ScIrPdZn [F$\bar{4}$3m] was studied in r2SCAN, where its unscreened Drude plasma energy equals 4.22 eV, its ħω of the lowest plasmon equals 13.08 eV, its quasi-static Q$_{LSPR}$ (−ε$_{1}$/ε$_{2}$) at 633 nm equals 0.52, its fraction of incident sunlight absorbed by an opaque specimen equals 36 %, its luminous transmittance of a 10 nm thick film equals 33 % and its average interband dielectric loss factor ε″ over the 800–2500 nm band equals 54.
RbHg2FeF8 [P-1] was studied in r2SCAN+U, where its conduction-band effective mass at 5° from [1$\bar{1}$$\bar{1}$] equals 0.57 m0, its conduction-band effective mass at 20° from [110] equals 0.85 m0 and its conduction-band effective mass at 15° from [101] equals 0.87 m0.
CrPt$_{2}$Zn [I4/mmm] was studied in r2SCAN, where its density of electronic states at ε$_{F}$ equals 0.54 per eV per atom.
Within r2SCAN+rVV10, Ag$_{2}$SnSeS$_{2}$ [Cmc2$_{1}$] is found to have a hydrostatic pressure coefficient of the energy gap of 12.7 meV/GPa, a calculated band-gap deformation potential dE_g/d ln V of -0.67 eV, a calculated volume deformation potential of the minimum direct band gap of -0.67 eV and a K of 53.1 GPa.
C10H10O6 [P-1] was studied in r2SCAN+rVV10, where its E$_{f}$ equals -0.48 eV per atom.
Within r2SCAN+rVV10, CsInNbCl$_{6}$ [C2/c] is found to have a N$_{v}$ at 300 K of 2.4e+20 per cm³, a separation of the two highest valence bands in the VBM spin channel of 0.00 eV and an energy separation between the spin-up and spin-down valence-band maxima of 1.27 eV.
Within r2SCAN, TiZn$_{2}$Sn [P4/mmm] is found to have a DOS at E$_{F}$ with SOC of 0.30 per eV per atom.
Within r2SCAN+rVV10, Ho$_{2}$GeI$_{2}$ [R$\bar{3}$m] is found to have an average partial charge on holmium by Bader partitioning of 1.70 e, an average partial charge on germanium by Bader partitioning of -2.01 e and an average partial charge on iodine by Bader partitioning of -0.69 e.
Tm2Co3Si5 [C2/c] was studied in r2SCAN, where its mean Tm Bader volume equals 13.9 Å³, its mean Co Bader volume equals 13.9 Å³ and its mean Si Bader volume equals 14.6 Å³.
Within r2SCAN, Mo$_{4}$Zn$_{5}$ [I4/mmm] is found to have a mean Mo Bader volume of 15.8 Å³ and a mean Zn Bader volume of 13.7 Å³.
Within r2SCAN, MgCoGe [Pnma] is found to have an atomic volume of 14.8 A^3/atom.
Within r2SCAN+U, Na6VF8 [Fm-3m] is found to have an occupation n_3d per V atom of 3.5, a normalized first moment of the occupied V 3d projected density of states about the VBM of -0.85 eV, an occupation n_2p per F atom of 5.8 and a normalized first moment of the occupied F 2p projected density of states about the VBM of -5.87 eV.